First-principles data

rev-vdW-DF2//r2SCAN+rVV10 gives the etch step (*O)SiF3 + HF(g) + HF(g) → *OH + HF(g) + SiF4(g) (HF breaking the last Si-O back bond, with a second HF as the proton's relay; once the site has reacted with 2 HF) on amorphous SiO2 surface with 4.1 fluorine atoms per square nanometer (Si site with initial Si-F bond lengths of 1.56, 1.57 and 1.57 Å and Si-O of 1.60 Å, cleavage of the 1.60 Å bond, 1.45 nm² surface cell) (remark: r2SCAN+rVV10 missed its lab check on barriers; one patch of a glass that a learned potential made; one site of one small amorphous model; the surface is metastable, as it has a lower form) an intrinsic activation barrier (referenced to the adsorbed reactants) of 1.22 eV, a transition-state energy minus the sum of the isolated reactant energies of 0.25 eV and a transition-state energy relative to the adsorbed products of 0.74 eV.